{"compound": "Ge interstitial near the interface between HfO2/SiO2 and Si0.75Ge0.25(001) strained to Si", "system": "2.3 Å into the amorphous SiO2 from interface 4, the lower (001) face of Si0.75Ge0.25 against SiO2, bonded to 3 O at charge +2, bonded to 1 H + 1 O + 1 Si at charge 0", "method": "r2SCAN meta-GGA", "remark": "one site in one model; shallow levels aren't counted; the defect moves or rebonds away from this site", "stable charge across the gap of Si0.75Ge0.25 [e]": 0.00}
{"compound": "SiO2 on Si0.75Ge0.25(001) with the in-plane lattice parameter of the Si0.75Ge0.25 fixed to that of Si", "system": "Si dangling bond (backed by two Si and one Ge, a centre of the Pb family) with added CH3 near the interface, located in Si0.75Ge0.25, interface 1 at a distance of 0.9 Å", "method": "r2SCAN meta-GGA", "remark": "one site in one model; shallow levels aren't counted; a lower structure may be missing; its depth differs with its charge", "stable charge across the gap of Si0.75Ge0.25 [e]": 0.00}
{"compound": "N on Si's site with added H near the interface of pseudomorphic Si0.75Ge0.25 on Si(001)", "system": "0.3 angstroms inside the silicon from interface 1", "method": "r2SCAN meta-GGA", "remark": "one site in one model; shallow levels aren't counted", "stable charge across the gap of Si0.75Ge0.25 [e]": 0.00}